Simulation summary

hexagonal mercuric oxide, Au-on-Hg substitution, 1/12 substitution by HISS (remark: doubtful) → calculated widest gap near the Fermi level 1.941 eV [lab value: undoped HgO (Pnma): band gap 2.21 eV (300 K)]
HNiOCl (space group Cm, no. 8), Sb-on-Ni substitution, 1/9 substitution by PBEsol → net spin moment of the cell 15 μB, largest spin moment on one atom 1.490 μB
V3P (space group I-4), neutral H interstitial, 32-atom cell by HSEsol → density of states within about 0.4 eV of the Fermi level 0.483 states/eV per atom
Sc2SbS (space group R-3m) by PBEsol → energy of formation -1.5 eV per atom
Zr<sub>2</sub>ZnIn(110) surface (space group Pmmm, no. 47), 5.0 Å thin film by PBEsol → calculated band gap 0.0 eV
Mg<sub>2</sub>InBi (space group P4/mmm, no. 123), Si-on-Bi substitution, 1/8 substitution by r2SCAN → lattice constant a 4.821 Å, lattice constant c 4.197 Å, mean distance from the doped site to its 12 nearest neighbours 3.135 Å, change in volume per atom -2.115 %
arsenopyrite-type rhodium diphosphide(100) surface (space group P2<sub>1</sub>/c, no. 14), 10.6 Å thin film by optB88-vdW → ionization potential 5.5 eV
CoSb<sub>2</sub>O<sub>3</sub>Br<sub>2</sub>, 2D form by HSE06 → calculated widest gap near the Fermi level 3.571 eV, calculated gap between filled and empty levels 3.571 eV, largest spin moment on one atom 2.627 μB
Zr<sub>2</sub>CoNi<sub>2</sub>PdGe<sub>3</sub> (space group Amm2, no. 38) by PBEsol → density of states within about 0.4 eV of the Fermi level 0.671 states/eV per atom
La<sub>2</sub>NiZnO<sub>6</sub> (space group C2/m, no. 12), neutral La vacancy defect, 40-atom host supercell by r2SCAN+rVV10 (remark: doubtful) → calculated widest gap near the Fermi level 0.690 eV
Sb<sub>2</sub>SnTe<sub>4</sub>Se (space group P1, no. 1) by HSE06+D3 → density 5.275 g/cm³, mean distance to the nearest neighbour 2.699 Å, lattice constant a 6.803 Å, lattice constant b 7.071 Å, lattice constant c 7.374 Å, mean distance from Se to its 2 nearest neighbours 2.572 Å
FeRh<sub>5</sub>Ga<sub>4</sub>(110) surface (space group P4/mmm, no. 123), 4.2 Å thin film by r2SCAN → surface energy 1.7 J/m²